DFT results

La3YO6 [Cm] | MACE-MPA-0 (machine-learned potential) | ΔHf -3.60 eV atom⁻¹
low kalsilite (AlKO4Si) | GGA-PBE | ΔHf -2.80 eV atom⁻¹; vs lab value: formation enthalpy = -2131.4 kJ/mol (kalsilite, 298.15 K)
Co4GeTi [P-6m2, no. 187] | MACE-MPA-0 (machine-learned potential) | ΔHf -0.17 eV atom⁻¹
ordered Mg0.4Cd0.6O [R3m, no. 160] | GGA-PBEsol | ΔHf -1.64 eV atom⁻¹
ordered Ba0.5Sr0.5In2As2 [P-3m1, no. 164] | GGA-PBE | ΔHf -0.61 eV atom⁻¹
ordered CuIn0.5Al0.5O2 [P-3m1, no. 164] | PBE+D3 | ΔHf -1.54 eV atom⁻¹
SmCrGe3 [P63/mmc] | GGA-PBE | ΔHf -0.38 eV atom⁻¹
CHfMoN [P3m1, no. 156] | rSCAN | ΔHf -0.76 eV atom⁻¹
AlLaO3 [Imma, no. 74] | GGA-PBE | ΔHf -3.32 eV atom⁻¹; vs lab value: La2Al2O6 (R-3c): formation enthalpy = -3588 kJ/mol, or -3.7185 eV/atom (298 K)
Y2Ga3N5 [R-3m] | AM05 | ΔHf -0.83 eV atom⁻¹
GeInPd2 [C222, no. 21] | BLYP (remark: doubtful: it includes the strain energy of another functional's geometry) | ΔHf -0.02 eV atom⁻¹
LaYAl2O6 [P-3m1] | GGA-PBE | ΔHf -3.11 eV atom⁻¹
ZrWN2 [P-3m1] | GGA-PBE | ΔHf -0.77 eV atom⁻¹
ordered Zr0.5Ti0.5Si [Cmmm, no. 65] | GGA-PBEsol (remark: doubtful: it includes the strain energy of another functional's geometry) | ΔHf -0.60 eV atom⁻¹
CdZn3S4 [P3m1] | PET-OMAD-S (machine-learned potential) | ΔHf -0.76 eV atom⁻¹
ordered Ga0.5Al0.5As [Cc, no. 9] | GGA-PBE (remark: doubtful: it includes the strain energy of another functional's geometry) | ΔHf -0.40 eV atom⁻¹